Zn2RhLa6 [P-62m, no. 189] by DFT (r2SCAN) → NN La–Rh separation 2.90 Å, NN La–Zn separation 3.30 Å
ordered Hf1.5Ti0.5Sb [Immm, no. 71] by DFT (r2SCAN) → NN Ti–Sb separation 2.87 Å, NN Hf–Ti separation 2.88 Å, NN Hf–Sb separation 2.90 Å
MgPd12Pt3 [P4/mmm] by DFT (r2SCAN) → NN Mg–Pd separation 2.76 Å, minimum Pd–Pd interatomic distance 2.76 Å, NN Pd–Pt separation 2.76 Å
Sr2LuNbO6 [P21/c] by DFT (r2SCAN) → NN Nb–O separation 1.99 Å, NN Lu–O separation 2.19 Å, NN Sr–O separation 2.52 Å
PtBaAs [P-6m2, no. 187] by r2SCAN+rVV10 → NN Pt–As separation 2.49 Å, NN Ba–Pt separation 3.45 Å
Al3PdRh2Zr2Hf [Amm2, no. 38] by DFT (r2SCAN) → NN Pd–Al separation 2.54 Å, NN Rh–Al separation 2.69 Å, NN Hf–Rh separation 2.76 Å, NN Zr–Rh separation 2.79 Å
Na8Rb3Cs [P3m1, no. 156] by DFT (r2SCAN) → minimum Na–Na interatomic distance 3.81 Å, NN Rb–Na separation 4.51 Å, NN Cs–Na separation 4.52 Å
C5H9Cl4FeN2 [P21, no. 4] by r2SCAN+rVV10 → NN H–C separation 1.08 Å, NN N–C separation 1.33 Å, NN Fe–Cl separation 2.19 Å
cesium sodium bismuth chloride [R-3, no. 148] by r2SCAN+rVV10 → NN Bi–Cl separation 2.69 Å, NN Na–Cl separation 2.70 Å, NN Cs–Cl separation 3.65 Å
ordered Na3Sb0.5P0.5 [P-6m2, no. 187] by r2SCAN+rVV10 → minimum Na–Na interatomic distance 2.91 Å, NN Na–P separation 2.92 Å, NN Na–Sb separation 2.96 Å
tetragonal thulium pyrogermanate by DFT (r2SCAN) → NN Ge–O separation 1.74 Å, NN Tm–O separation 2.18 Å
ZnCuHfSc [P4mm, no. 99] by DFT (r2SCAN) → NN Hf–Cu separation 2.78 Å, NN Sc–Cu separation 2.82 Å, NN Hf–Zn separation 2.85 Å
low-temperature phase MnBi [P63/mmc] by DFT (r2SCAN) → NN Mn–Bi separation 2.91 Å
PdRh9Nb2 [P4/mmm, no. 123] by DFT (r2SCAN) → NN Nb–Rh separation 2.68 Å, minimum Rh–Rh interatomic distance 2.71 Å, NN Rh–Pd separation 2.73 Å
PdIrTi [Cmcm, no. 63] by DFT (r2SCAN) → NN Ti–Pd separation 2.64 Å, NN Ti–Ir separation 2.69 Å
Pd3Ga7 [Im-3m] by DFT (r2SCAN) → NN Pd–Ga separation 2.58 Å